r2SCAN meta-GGA predicts that YMn2GaGe (space group I4mm) has a ρ of 6.25 g/cm^3, a ΔE vs. competing phases of -26 meV/atom, an atomisation energy per atom of 4.02 eV per atom and a N(E_F) of 0.44 per eV per atom.
GGA-PBE gives platinum bismuth sulfide (Pt3Bi2S2) (space group I2_13, no. 199) a ΔE_f of -0.34 eV per atom.
r²SCAN+D4 gives AlGe2I7 (space group P31m, no. 157) a ρ of 3.61 g/cm^3 and a ΔE vs. competing phases of 43 meV/atom.
r2SCAN meta-GGA predicts that tantalum niobium rhenium boride (TaNbReB) (space group Amm2, no. 38) (wavelength: 633, thickness: 10) has a total solar absorptance of a smooth, flat surface of 42 %, a light transmittance τ_v of a layer of thickness 10 nm under daylight illumination of 17 %, a photon-energy span of the hyperbolic band of 0.00 eV and a reflectance contrast between polarisations at 633 nm of 3 points.
r2SCAN meta-GGA predicts that potassium iron phosphide (KFeP) (space group P4/nmm, no. 129) has a magnetic moment of 0.00 μB/atom.
a learned potential, on a structure that the potential relaxed and DFT didn't gives lithium chromium nitride (Li3CrN3) (space group C222_1, no. 20) a MLIP-relaxed volume (no DFT relaxation) of 10.00 Å^3/atom, a MLFF formation energy E_form of the MLFF-optimised structure without DFT re-optimisation of -0.458 eV per atom and a machine-learned force field energy above the hull of competing phases (MLFF-optimised geometry, not optimised by DFT) of 160 meV/atom.
HSE06 hybrid DFT gives WBrCl2 (space group C2/m, no. 12) a bandgap calculated with the HSE06 hybrid functional of 3.13 eV.
r²SCAN+U predicts that orthorhombic yttrium manganite has a ΔE_f of -3.04 eV per atom.